Calculated properties

| Compound | Functional | Remark | Thermodynamic energy threshold E_thr at 0 K [eV] |
|---|---|---|---|
| the gas-phase dissociative electron attachment e⁻ + ZnEt(iBu) → Zn(iBu) + C2H5⁻ | ωB97M-V//ωB97X-D3(BJ) | not checked against measurements | 3.09 |
| the gas-phase dissociative electron attachment e⁻ + CrO2Me2 → CrO2Me + CH3⁻ | ωB97M-V//ωB97X-D3(BJ) | not checked against measurements; unsure, as CCSD(T) disagrees; the double hybrid and the other functionals disagree | 2.18 |
| gas-phase dissociative ionization e⁻ + AlH2Et → AlHEt + H⁺ + 2 e⁻ | B2GP-PLYP-D3(BJ)//ωB97X-D3(BJ) | not checked against measurements | 17.09 |
| gas-phase dissociative ionization e⁻ + InMeBr → InBr⁺ + CH3 + 2 e⁻ | CCSD(T)//ωB97X-D3(BJ) | not checked against measurements | 9.82 |